a-InGaZnO (In:Ga:Zn = 2:3:1), O atom (neighbours Ga at 1.83 Å (which has 4 O), Zn at 1.93 Å (5 O), In at 2.09 Å (4 O); 3.13 Å from the defect) at an O vacancy (charge +1; the missing O was bonded to 3 In; nearest metals In at 2.0 Å, In at 2.1 Å, In at 2.5 Å, Zn at 3.4 Å and Ga at 3.5 Å); HSE06 on r²SCAN geometries (remark: a learned potential made the glass; this form is never the stable one in HSE06); s-orbital spin population in the atom's PAW sphere 0.005 electrons; atomic p spin population (PAW sphere) 0.049 electrons
amorphous In-Ga oxide (In:Ga = 3:1), In atom (neighbours O at 2.07, 2.07, 2.16, 2.29 and 2.29 Å; nearest metal Ga at 3.01 Å; 2.13 Å from the defect) at an O vacancy (charge +1; the missing O was bonded to 2 In and 1 Ga; nearest metals Ga at 1.8 Å, In at 2.1 Å, In at 2.7 Å, In at 2.9 Å and In at 3.7 Å); LAK on r²SCAN geometries (remark: a learned potential made the glass; this form is never the stable one in HSE06); s-orbital spin population in the atom's PAW sphere 0.009 electrons; atomic p spin population (PAW sphere) 0.016 electrons; d-projected spin population within the atomic PAW sphere 0.013 electrons
amorphous In-Zn-O with In:Zn = 1:2, In atom (neighbours O at 2.12, 2.14, 2.18, 2.23, 2.31 and 2.32 Å; nearest metal Zn at 3.00 Å; 4.84 Å from the defect) at an O vacancy (charge +1; the missing O was bonded to 2 In and 2 Zn; nearest metals In at 2.0 Å, Zn at 2.3 Å, Zn at 2.5 Å, In at 2.7 Å and Zn at 3.2 Å); LAK on r²SCAN geometries (remark: a learned potential made the glass; it may ionize in a larger cell; this form is never the stable one in HSE06); s-orbital spin population in the atom's PAW sphere 0.002 electrons; atomic p spin population (PAW sphere) 0.000 electrons; d-projected spin population within the atomic PAW sphere 0.001 electrons
amorphous InGaZnO4 with a low mass density of 5.53 g cm⁻³, In atom (neighbours O at 2.04, 2.06, 2.13, 2.20 and 2.23 Å; nearest metal Ga at 2.86 Å; 3.81 Å from the defect) at an O vacancy (charge +1; the missing O was bonded to 2 In and 2 Ga; nearest metals Ga at 1.9 Å, In at 2.1 Å, Ga at 2.5 Å, In at 2.6 Å and Ga at 3.4 Å); LAK on r²SCAN geometries (remark: a learned potential made the glass; this form is never the stable one in HSE06); s-orbital spin population in the atom's PAW sphere 0.001 electrons; atomic p spin population (PAW sphere) 0.000 electrons; d-projected spin population within the atomic PAW sphere 0.000 electrons